NbIrSe4 (space group Cm)
functional: r2SCAN+rVV10 and r2SCAN
max. longitudinal piezo coefficient e: 0.48 C/m²
hydrostatic piezoelectric strain coefficient (magnitude): 6.2 pC/N
maximum piezoelectric coupling k² for the thickness mode: 0.9 %
highest transverse thin-film piezoelectric coefficient e_31,f: 0.62 C/m²

Cu2GaBSe4 (space group I-4)
functional: DFT-r2SCAN
u_rms of Cu along c at 298 K: 0.116 Å
rms displacement of Cu perpendicular to c at 298 K: 0.116 Å
u_rms of Ga along c at 298 K: 0.087 Å
rms displacement of Ga perpendicular to c at 298 K: 0.092 Å
u_rms of B along c at 298 K: 0.086 Å
rms displacement of B perpendicular to c at 298 K: 0.088 Å

yttrium(III) iodide (YI3) (space group #148), valence-band holes
functional: HSE06+SOC
Seebeck coefficient α for a doping density of 1e+18/cm³ at 300 K: 495 μV/K
Seebeck coefficient α for a doping density of 1e+19/cm³ at 300 K: 302 μV/K
Seebeck coefficient α for a doping density of 1e+20/cm³ at 300 K: 146 μV/K
Seebeck coefficient α for a doping density of 1e+21/cm³ at 300 K: 50 μV/K

BaSn2O3 (space group #15), valence-band holes
functional: r2SCAN+SOC
Seebeck coefficient α for a doping density of 1e+18/cm³ at 900 K: 666 μV/K
Seebeck coefficient α for a doping density of 1e+19/cm³ at 900 K: 473 μV/K
Seebeck coefficient α for a doping density of 1e+20/cm³ at 900 K: 276 μV/K
Seebeck coefficient α for a doping density of 1e+21/cm³ at 900 K: 99 μV/K